the reaction IrO(chd)* → IrO* + chd* on Ir(111) (chd: 1,3-cyclohexadiene) was studied in optB88-vdW//rev-vdW-DF2 (remark: the same calculation in rev-vdW-DF2 missed its lab check), where its E_TS − E_IS, with the adsorbed reactant as initial state equals 1.42 eV.
a 6-atom Cu cluster on TiN(111), with a full layer of O in the places of the next N, and H on one O in three (lowest form found, unreacted with the surface) was studied in r²SCAN+rVV10 (remark: this method missed its lab check; rests on an intact structure that is metastable against reacting with the surface; an idealized termination), where its formation energy per atom relative to the bulk metal equals 1.49 eV, its per-atom atomization energy of the supported cluster, to free atoms and the bare surface equals 2.65 eV, its reaction energy for dissociation into adsorbed fragments of 4 and 2 atoms equals 2.51 eV and its reaction energy for dissociation into adsorbed fragments of 3 and 3 atoms equals 1.99 eV.
NH3 adsorbed on a full inhibitor layer of aniline (bound by aniline → C6H6N* + ½ H2; 5.4 per nm²) on bare Cu(111) (1.48 nm² cell) was studied in optB88-vdW//r²SCAN+rVV10 (remark: r2SCAN+rVV10 missed its lab check on layers' densities and losses; the reference surface relaxed to a lower form), where its molecular adsorption energy, E(surface + molecule) − E(surface) − E(molecule) equals -0.09 eV.
Within r²SCAN+rVV10, GaEt3 adsorbed on bare bixbyite Y2O3(111) (coverage 0.52 per nm², intact) (remark: not checked against measurements) is found to have an adsorption energy (negative if bound) of -2.51 eV.
An O atom (bonded to 1 In, 1 Ga and 1 Zn at 1.85 to 2.07 Å) in low-density amorphous structure of InGaZnO4 at 4.75 grams per cubic centimetre (defect-free, quenched sample 4) was studied in HSE06 on r²SCAN geometries (remark: such values missed their lab check; a learned potential made the glass), where its electric quadrupole coupling constant C_Q of the O-17 nucleus equals 4.02 MHz.
CH3F adsorbed on Al/Co-terminated CoAl(110) was studied in optB88-vdW//rev-vdW-DF2 (remark: the same calculation in rev-vdW-DF2 missed its lab check), where its adsorption energy E_ads (negative = bound) equals -0.27 eV and its formation energy relative to CH4(g), HF(g) and H2(g) equals 0.81 eV.
gaseous SiH(OH)3 (name: trihydroxysilane) was studied in binary-encounter-Bethe (BEB) theory on Hartree-Fock orbitals with an ωB97M-V threshold (remark: not checked against measurements; its ionization threshold is unsure), where its total electron impact ionisation cross-section at 12 eV equals 0.0185 Å², its total electron impact ionisation cross-section at 15 eV equals 0.350 Å², its total electron impact ionisation cross-section at 20 eV equals 1.72 Å², its total electron impact ionisation cross-section at 30 eV equals 4.32 Å², its total electron impact ionisation cross-section at 50 eV equals 6.82 Å² and its total electron impact ionisation cross-section at 70 eV equals 7.68 Å².
Within transition-state theory on CCSD(T)//PBE0-D3(BJ) with Lindemann falloff, the gas-phase reaction SiBr3N(CH3)2 → CH3NCH2 + SiHBr3 (remark: the same calculation in ωB97M-V missed its lab check on main-group rates) is found to have a base-10 logarithm of the reaction rate constant in s⁻¹ at 300 °C in N2 at 100 Pa of -15.5.
Within rev-vdW-DF2, the fragmentation of a C6 chain adsorbed on Ni/Si-terminated NiSi(111) into surface-bound CCCC and C2 (chain-C6: a chain of bare carbon atoms) (remark: not checked against measurements; the surface itself rearranges) is found to have a ΔE_r (each adsorbed species calculated separately) of -0.39 eV.
Within ωB97M-V//ωB97X-D3(BJ), the dissociative (e,2e) reaction of gas-phase TiClBr2 leading to neutral TiBr2 and the Cl⁺ ion (remark: not checked against measurements) is found to have a thermochemical reaction threshold ΔE(0 K) of 17.29 eV.
Within rev-vdW-DF2, the band of the bend of OH bonded to Hf (mixed with the torsion of OH bonded to Hf; the lower in wavenumber of 2 such; one mode per cell) at the reacting site after the step Mo(CO)6 → Mo(CO)5* + CO on hydroxylated monoclinic HfO2(-111), with 2.3 terminal OH and 2.3 bridging OH per nm² (1.3 nm² cell) (remark: such values missed their lab check in r2SCAN+rVV10; the product may have lower forms; less sure, as it couples to atoms that were held) is found to have an ω_harm of 708 cm⁻¹.
V_O with 2 added H near the a-Al2O3/a-In3GaZn2O8 interface (2.6 Å into the amorphous In3GaZn2O8 from interface 1) was studied in r2SCAN meta-GGA (remark: one site in one model; the glass itself may hold the carrier; the passivant doesn't stay bonded at the defect; the defect moves or rebonds away from this site; includes a wider rearrangement of the stack; an unsure charge correction; the same calculation in HSE06 missed its lab check), where its (+4/+2) charge transition level above the a-In3GaZn2O8 VBM equals 0.87 eV.
Within r2SCAN meta-GGA, an O vacancy in a stack of amorphous HfO2 and amorphous SiO2 between TiN(001) electrodes with 1.7 more O per nm² (2.1 Å from the electrode's outer plane at interface 1 (with the amorphous HfO2), at a site bonded to 2 Hf + 1 Ti, 8.6×10¹³ per cm²) (remark: one site in one model; the defect moves or rebonds away from this site; not checked against measurements) is found to have an E^f at E_F of the metal electrode, vs. O2 molecules of 6.23 eV, a scavenging energy for moving this site's O to an interstitial site inside the electrode (negative = favourable) of 7.76 eV, a ΔE_scav for O from this site into a N vacancy already present in the electrode (< 0 favourable) of 1.65 eV and an interface segregation energy of O from this site, nearer interface (negative if favourable) of 1.54 eV.
the polar dissociation of an isolated C4F10 molecule by electron impact to isomerized CF3CFCF2CF3⁺ and F⁻ (parent molecule: decafluorobutane) was studied in PBE0-D3(BJ)//ωB97X-D3(BJ) (remark: not checked against measurements), where its thermochemical reaction threshold ΔE(0 K) equals 11.00 eV.
The reaction 1/2 O2(g) → O(surface) on initially bare Al(111), after adsorbing 7.3 O per nm² (0.83 nm² cell) was studied in RPBE//r²SCAN+rVV10 (remark: r2SCAN+rVV10 missed its lab check), where its mean energy change of the reaction on going from zero to this coverage equals -4.11 eV and its mean reaction energy between 4.8 nm⁻² and this coverage equals -4.21 eV.
Within rev-vdW-DF2, the reaction acac* + N2H4* → Hacac* + NH2NH* on Ru(10-11) (Hacac: acetylacetone (enol), acac: acetylacetonate) (remark: the barrier may be too low, as DFT didn't follow the whole path) is found to have a nitrogen-hydrogen distance in the activated complex (bond being broken) of 1.77 angstrom, an O–H distance in the transition state, forming bond of 1.02 angstrom, a magnitude of the imaginary vibrational wavenumber at the saddle point, slab kept rigid of 62 cm⁻¹, a net charge on the adsorbate at the saddle point (Bader partitioning) of -1.05 e and a zero-point energy correction to the forward activation energy of -0.05 eV.
Within ωB97M-V/SMD//B3LYP-D4 with 12 explicit outer waters, [Pt(NH3)2(H2O)2]²⁺ in aqueous solution (square planar, singlet) is found to have a total IAO charge on the outer water molecules of 0.45 e.
Mo(110) with a top layer of composition Mo0.75Zr0.25 was studied in r²SCAN+rVV10 (remark: the added element's arrangement is assumed), where its work function Φ equals 4.43 eV.
The reaction O-H* + Hf(NMe2)4 → O-Hf(NMe2)3* + HNMe2 (Hf(NMe2)4 = tetrakis(dimethylamido)hafnium) at a full inhibitor layer of HCOOH (bound by HCOOH + OH* → CHO2* + H2O; 4.1 per nm²), less one molecule per cell, on amorphous SiO2 with 4.1 OH per nm² (1.45 nm² cell) was studied in HSE06-D3(BJ)//r²SCAN+rVV10 (remark: not checked against measurements; one patch of a glass that a learned potential made; the slab has a lower form), where its E(adsorbed products) − E(separated reactants) equals -1.91 eV and its E(separated products) − E(separated reactants) equals -1.45 eV.
Within harmonic transition-state theory on r²SCAN+rVV10//rev-vdW-DF2, the reaction SiBr* + H* → HBr* + Si* on Si-terminated C54-TiSi2(111) (remark: the same calculation in rev-vdW-DF2 missed its lab check on barriers; only an estimate, as no saddle converged) is found to have a common logarithm of the rate constant of the forward reaction in s⁻¹ per site, at 200 °C and unit coverages of -3.0, a common logarithm of the rate constant of the forward reaction in s⁻¹ per site, at 300 °C and unit coverages of -0.1 and a common logarithm of the rate constant of the forward reaction in s⁻¹ per site, at 400 °C and unit coverages of 2.0.
Within ωB97M-V//ωB97X-D3(BJ), dissociative electron ionisation of an isolated BCl(PH3) molecule into BCl⁺, neutral PH3 and 2 outgoing electrons (remark: not checked against measurements; a ground state's spin is unsure; the neutral has a lower form) is found to have a thermochemical reaction threshold ΔE(0 K) of 9.95 eV.
Within ωB97X-D3(BJ), gaseous MoH(CO)2 (name: dicarbonylhydridomolybdenum) is found to have a charge on the Mo atom from Hirshfeld population analysis (HPA) of 0.48 e, a charge on the H atom from Hirshfeld population analysis (HPA) of -0.14 e, a Hirshfeld group charge per coordinated carbonyl of -0.17 e, a Hirshfeld spin density on Mo of 0.82, a Hirshfeld spin density on H of 0.01 and a Hirshfeld spin per CO of 0.08.
gaseous InH2(AsH3)⁻ (singlet, anion of: (arsine)dihydridoindium) was studied in ωB97X-D3(BJ), where its shortest central atom–ligand distance d(In–H) equals 1.886 angstrom, its maximum centre-to-ligand In–H distance equals 1.923 angstrom, its indium–arsenic distance equals 2.993 angstrom, its minimum bond angle θ(As–In–H) equals 61 °, its maximum As-In-H angle equals 81 ° and its H–In–H valence angle equals 91 °.
zinc- and hafnium-codoped wurtzite AlN, with 25% and 25% of cation sites occupied, respectively (stress-free, one quasi-random Al24Zn12Hf12N48 cell, lowest unconstrained path found for polarization reversal in 48 formula units) was studied in r²SCAN+rVV10 (remark: not checked against measurements), where its polarisation switching barrier equals 65.0 meV per formula unit.
Within HSE06 on r²SCAN geometries, an O atom (bonded to 1 In and 2 Ga; 3.79 Å from the defect) at an O vacancy holding one H (charge -1; as H on metal; the missing O was bonded to 3 Ga; nearest metals Ga at 1.6 Å, Ga at 1.8 Å, Ga at 2.1 Å, Ga at 3.4 Å and Ga at 3.6 Å) in amorphous 1:3:2 indium-gallium-zinc oxide (remark: such values missed their lab check; a learned potential made the glass; metals trap two of the electrons, and in HSE06 such forms are almost never as stable as charge +1) is found to have an electric quadrupole coupling constant C_Q of the O-17 nucleus of -3.62 MHz.
RuF3 on CsCl-type RuSi(110) terminated by both Ru and Si was studied in RPBE//rev-vdW-DF2 (remark: the same calculation in rev-vdW-DF2 missed its lab check on binding energies), where its ΔG_ads (harmonic approximation, 200 °C, 10 Pa) equals -1.13 eV, its ΔG_ads (harmonic approximation, 300 °C, 10 Pa) equals -0.82 eV and its ΔG_ads (harmonic approximation, 400 °C, 10 Pa) equals -0.51 eV.
H interstitial in amorphous In-Zn-O (In:Zn = 1:3) was studied in r2SCAN meta-GGA (remark: a learned potential made the glass; not checked against measurements; leaves out levels buried in the valence band; some of its traps are shallow in r2SCAN, and may ionise in a larger cell), where its standard deviation over sites of the filled Kohn-Sham defect level (charge -1, as a hydroxyl beside two trapped electrons) equals 0.26 eV.
the gas-phase addition reaction of MoO2I2 with HI giving MoO(OH)I3 was studied in ωB97X-D3(BJ), where its H···I distance for the cleaved bond in the product equals 4.83 angstrom, its residual H···I Mayer bond order in the product after cleavage of that bond equals 0.00, its product Mo-I bond length (bond formed by the reaction) equals 2.63 angstrom, its MBO(Mo–I) for the new bond in the product equals 1.20, its product H-O bond length (bond formed by the reaction) equals 0.97 angstrom and its MBO(H–O) for the new bond in the product equals 0.93.
Within HSE06 on r²SCAN geometries, P-4m2 Si3Ge with 3.8×10²⁰ As atoms/cm³ occupying 3.12% of the Ge positions (ordered alloy, periodic array of neutral dopants, at the undoped r2SCAN lattice, no spin-orbit coupling) (remark: not checked against measurements; the sampled k-points may miss some valleys) is found to have an ε_F − ε_c of 0.314 eV.
Within HISS + transition-state theory with r²SCAN prefactors, H interstitial in amorphous In-Zn-O (In:Zn = 5:1) (174-atom sample no. 7) (remark: a learned potential made the glass; the activation energy is too high, to judge by measurements) is found to have a log10 of the defect diffusivity in cm²/s, charge +1, 100 °C of -19.1, a log10 of the defect diffusivity in cm²/s, charge +1, 200 °C of -15.3, a log10 of the defect diffusivity in cm²/s, charge +1, 300 °C of -12.8 and a log10 of the defect diffusivity in cm²/s, charge +1, 400 °C of -11.1.
A molybdenum monovacancy (V_{Mo}) in Mo3Si (trimolybdenum silicide) (Pm-3n) was studied in r2SCAN meta-GGA (remark: not checked against measurements), where its activation volume for migration equals -0.6 Å³, its attempt frequency from Vineyard theory equals 17 THz and its imaginary mode frequency at the transition state (absolute value) equals 3.7 THz.
Within transition-state theory on ωB97M-V//r²SCAN+rVV10, the reaction N-SiH(NMe2)2* + N2H4 → N-SiH(NMe2)(NHNH2)* + HNMe2 (co-reactant's ligand exchange; following N-H* + SiH(NMe2)3 → N-SiH(NMe2)2* + HNMe2; the grafted Si is bonded to one NH of the surface) on beta-Si3N4 (0001) surface, 6.0 NH2/nm² + 6.0 NH/nm² (1.50 nm² cell) (remark: r2SCAN+rVV10 missed its lab check on barriers; a higher saddle may lie on the way) is found to have a lg(r/s⁻¹) per free surface site, gas → TS, 1 Torr, 100 °C of -15.5, a lg(r/s⁻¹) per free surface site, gas → TS, 1 Torr, 200 °C of -11.9, a lg(r/s⁻¹) per free surface site, gas → TS, 1 Torr, 300 °C of -9.6, a lg(r/s⁻¹) per free surface site, gas → TS, 1 Torr, 400 °C of -8.0, a log10(k/s⁻¹) from the adsorbed state at 100 °C of -10.5 and a log10(k/s⁻¹) from the adsorbed state at 200 °C of -5.8.